Computed values

| Crystal | Space group | Theory | Result |
|---|---|---|---|
| Co1 Ga4 Ir5 | P4/mmm | r²SCAN | interband part of Im ε(ω) at a photon energy of 3 eV 16; interband part of Im ε(ω) at a photon energy of 5 eV 7.9 |
| Al1 Ca1 Cu1 Si2 | I$\bar{4}$m2 | r²SCAN | interband part of Im ε(ω) at a photon energy of 3 eV 19; interband part of Im ε(ω) at a photon energy of 5 eV 8.1 |
| Ag2 Br7 Cs2 K1 | I4/mmm | r²SCAN+rVV10 | interband part of Im ε(ω) at a photon energy of 0.5 eV 7.0; interband part of Im ε(ω) at a photon energy of 0.75 eV 5.2; interband part of Im ε(ω) at a photon energy of 1 eV 6.2; interband part of Im ε(ω) at a photon energy of 1.25 eV 6.0; interband part of Im ε(ω) at a photon energy of 1.5 eV 3.3; interband part of Im ε(ω) at a photon energy of 2 eV 0.94 |
| CaRh2Ga5 | Immm | r²SCAN | interband part of Im ε(ω) at a photon energy of 0.5 eV 52; interband part of Im ε(ω) at a photon energy of 0.75 eV 42; interband part of Im ε(ω) at a photon energy of 1 eV 42; interband part of Im ε(ω) at a photon energy of 1.25 eV 31; interband part of Im ε(ω) at a photon energy of 1.5 eV 24; interband part of Im ε(ω) at a photon energy of 2 eV 20 |
| Ca1 P2 Pt2 Y1 | P$\bar{3}$m1 | r²SCAN | interband part of Im ε(ω) at a photon energy of 0.5 eV 18; interband part of Im ε(ω) at a photon energy of 0.75 eV 24; interband part of Im ε(ω) at a photon energy of 1 eV 34; interband part of Im ε(ω) at a photon energy of 1.25 eV 33; interband part of Im ε(ω) at a photon energy of 1.5 eV 13; interband part of Im ε(ω) at a photon energy of 2 eV 8.3 |
| Si4 V1 W1 | C2/m | r²SCAN | interband part of Im ε(ω) at a photon energy of 3 eV 17; interband part of Im ε(ω) at a photon energy of 5 eV 24 |
| Ag3 Au1 Sr2 | Fmmm | r²SCAN | interband part of Im ε(ω) at a photon energy of 3 eV 5.7; interband part of Im ε(ω) at a photon energy of 5 eV 3.8 |
| As1 In2 Pd8 | Immm | r²SCAN | interband part of Im ε(ω) at a photon energy of 0.5 eV 81; interband part of Im ε(ω) at a photon energy of 0.75 eV 46; interband part of Im ε(ω) at a photon energy of 1 eV 31; interband part of Im ε(ω) at a photon energy of 1.25 eV 26; interband part of Im ε(ω) at a photon energy of 1.5 eV 23; interband part of Im ε(ω) at a photon energy of 2 eV 16 |
| Mn6 Ta5 Ti1 | Cmmm | r²SCAN | interband part of Im ε(ω) at a photon energy of 3 eV 30; interband part of Im ε(ω) at a photon energy of 5 eV 17 |
| BaMg2Ag | R3m | r²SCAN | interband part of Im ε(ω) at a photon energy of 0.5 eV 78; interband part of Im ε(ω) at a photon energy of 0.75 eV 35; interband part of Im ε(ω) at a photon energy of 1 eV 21; interband part of Im ε(ω) at a photon energy of 1.25 eV 21; interband part of Im ε(ω) at a photon energy of 1.5 eV 13; interband part of Im ε(ω) at a photon energy of 2 eV 4.7 |
| Ca2 Ir3 Pd1 Si4 | P$\bar{4}$m2 | r²SCAN | interband part of Im ε(ω) at a photon energy of 3 eV 8.7; interband part of Im ε(ω) at a photon energy of 5 eV 5.4 |
| Ca1 Ir1 Ti1 | P4/nmm | r²SCAN | interband part of Im ε(ω) at a photon energy of 0.5 eV 25; interband part of Im ε(ω) at a photon energy of 0.75 eV 15; interband part of Im ε(ω) at a photon energy of 1 eV 15; interband part of Im ε(ω) at a photon energy of 1.25 eV 24; interband part of Im ε(ω) at a photon energy of 1.5 eV 24; interband part of Im ε(ω) at a photon energy of 2 eV 12 |
| Ba1 Pb3 Pt1 | I4mm | r²SCAN | interband part of Im ε(ω) at a photon energy of 0.5 eV 33; interband part of Im ε(ω) at a photon energy of 0.75 eV 22; interband part of Im ε(ω) at a photon energy of 1 eV 28; interband part of Im ε(ω) at a photon energy of 1.25 eV 25; interband part of Im ε(ω) at a photon energy of 1.5 eV 27; interband part of Im ε(ω) at a photon energy of 2 eV 22 |
| Nb6 Pt1 Ti2 | C2/m | r²SCAN | interband part of Im ε(ω) at a photon energy of 0.5 eV 138; interband part of Im ε(ω) at a photon energy of 0.75 eV 80; interband part of Im ε(ω) at a photon energy of 1 eV 62; interband part of Im ε(ω) at a photon energy of 1.25 eV 48; interband part of Im ε(ω) at a photon energy of 1.5 eV 40; interband part of Im ε(ω) at a photon energy of 2 eV 30 |
| Au1 La1 Mg2 Sn1 | I4mm | r²SCAN | interband part of Im ε(ω) at a photon energy of 0.5 eV 23; interband part of Im ε(ω) at a photon energy of 0.75 eV 39; interband part of Im ε(ω) at a photon energy of 1 eV 25; interband part of Im ε(ω) at a photon energy of 1.25 eV 27; interband part of Im ε(ω) at a photon energy of 1.5 eV 33; interband part of Im ε(ω) at a photon energy of 2 eV 17 |
| Ti1 V1 | P4/nmm | r²SCAN | interband part of Im ε(ω) at a photon energy of 3 eV 20; interband part of Im ε(ω) at a photon energy of 5 eV 7.6 |